formula  system  theory  remark  ⁷³Ge A-tensor principal component with the smallest absolute value [MHz]  ⁷³Ge hyperfine principal value A2 (ordered by magnitude) [MHz]  largest-magnitude principal value of the ⁷³Ge hyperfine tensor [MHz]
zinc-blende SiGe  P replacing Ge neighboring a vacant Si site, an ordered alloy, charge 0, spin 1/2, about Cs symmetry, nucleus: Ge with 3 Si at 2.41 to 2.50 Å, 3.64 Å from the atom with the most spin, mean of 2 alike  DFT-HSE06  rough, as it's sensitive to the k-mesh; the isotropic part lacks core polarization  -23.2  -24.0  -27.6